Calculated properties

At the r²SCAN level, perovskite-type CdGeO3 shows a calculated electronic band gap of 1.8 eV.

According to PBEsol+D3(BJ), C16H48Ge4Tl2P2 (P-1) has a calculated electronic band gap of 3.3 eV.

According to rVV10, C8H4I2O2 (C2/c, #15) (lattice parameters set to C8H4Br2O2 values) has a calculated electronic band gap of 3.1 eV.

At the HSE level, Sn3Hg3Se5Te (P3m1, #156) shows a calculated electronic band gap of 0.0 eV.

At the rev-vdW-DF2 level, O (P42/mnm, #136) (8 GPa) shows a calculated electronic band gap of 0.0 eV.

At the GGA-PBEsol level, Al7PAs2Sb4 (R3m) shows a calculated electronic band gap of 0.3 eV.

At the TASK level, B5PAs3Sb (R3m) (+1% biaxial strain in the (0001) plane, other dimensions held) shows a calculated electronic band gap of 0.8 eV.

According to r2SCAN+D3(BJ), Cu2ZrTe3 (P21/m) has a calculated electronic band gap of 0.0 eV.